Computed values

## MgZnInBr5 [C2/c]
r2SCAN+rVV10 results
enthalpy of formation: -1.17 eV per atom

## barium gold silicide Ba2AuSi2 [C2/m]
r2SCAN meta-GGA results
enthalpy of formation: -0.59 eV per atom

## Ca-La-Pd compound Ca3La2Pd2 [C2/m]
r2SCAN meta-GGA results
enthalpy of formation: -0.45 eV per atom

## calcium palladium germanide CaPdGe2 [Cmcm]
r2SCAN meta-GGA results
enthalpy of formation: -0.64 eV per atom

## BaRuIn2Ga [P4/mmm]
r2SCAN meta-GGA results
enthalpy of formation: -0.42 eV per atom

## ytterbium beryllium hydride YbBe2H6 [P-1]
r2SCAN meta-GGA results
enthalpy of formation: -0.26 eV per atom

## barium neptunium oxide Ba2Np2O7 [Imma]
r2SCAN meta-GGA results
enthalpy of formation: -3.36 eV per atom

## Y-Sc-In compound Y4ScIn [P21/m]
r2SCAN meta-GGA results
enthalpy of formation: -0.13 eV per atom